DFT results

Mg at the Σ5 (210)[001] symmetric tilt grain boundary in fcc Cu, Cu-site substitution, solute areal density 3.5 nm⁻² / r²SCAN / shortest Mg-Cu distance: 2.68 Å / Bader charge of the Mg solute: 1.58 e / expansion normal to the boundary, relative to the clean one: 0.23 Å